Calculated properties

formula & symmetry & case & experimental value & method & result \\
\hline
LiNi$_2$InF$_8$ & I422 & - & - & DFT (PBE) & unit cell dimension a 5.196 angstrom; c 10.18 angstrom; mass per unit volume 4.726 g cm⁻³; mean nearest-neighbour distance 2.011 angstrom \\
monoclinic Ni$_4$B$_3$ & - & - & - & DFT (LDA) & calculated electronic band gap 0.00 eV \\
NbAlN & P4/nmm & - & - & DFT (PBE) & E$_{form}$ -0.59 eV per atom \\
Hf3SnO8 & I-42m & - & - & DFT (PBEsol) & calculated electronic band gap 3.65 eV \\
Mo2NbReS8 & P3m1 & - & - & DFT (LDA) & net magnetization 0.01 Bohr magnetons per atom \\
ordered ZrGe$_{0.25}$Si$_{1.75}$ & C2 & - & - & WC & mean density of states in a window of roughly ±0.4 eV centred on E$_F$ 0.336 states/eV per atom \\
LiYAgP2 & Pmmm & -1% uniaxial strain along [010] & - & DFT (r2SCAN) & mean density of states in a window of roughly ±0.2 eV centred on E$_F$ 0.354 states/eV per atom \\
aluminum nitride & P6$_3$/mmc & ε_[11$\bar{2}$0] = +0.75%, uniaxial & unstrained AlN (hexagonal, P63mc): band gap 6.0 eV & GW (G0W0@PBE) & calculated electronic band gap 6.29 eV \\